When an O atom (neighbours Zn at 1.94 Å (which has 4 O), Zn at 1.96 Å (4 O), In at 2.00 Å (4 O); 3.72 Å from the defect) at an O vacancy (charge 0; the missing O was bonded to 1 In, 1 Ga and 1 Zn; nearest metals Zn at 1.7 Å, In at 1.7 Å, Ga at 2.8 Å, In at 3.1 Å and Ga at 3.3 Å) in amorphous InGaZnO4 of low density (5.24 g/cm³) (1 eV broadening, energy scale calibrated to ZnO's measured peak) is calculated with r2SCAN with half a core hole (remark: such values missed their lab check; a learned potential made the glass), the onset of the O K-edge absorption (where the cross-section reaches 0.25 Mb) is 530.64 eV, the centroid of the O K-edge absorption (over 528 to 548 eV) is 538.60 eV, the peak energy of the O K-edge absorption (1st of 2 peaks) is 536.7 eV and the peak energy of the O K-edge absorption (2nd of 2 peaks) is 538.7 eV.